r2SCAN run on V_N near the Al2O3/GaN(0001) interface, GaN (000-1) N-face against Al2O3, interface 2, 3.5 Å into GaN, site bonded to 4 Ga (remark: one site in one model; shallow levels aren't counted) finished: stable charge state q at E_F = E_V (GaN) = 3 e, lowest-energy charge state with the Fermi level at the GaN CBM = 1 e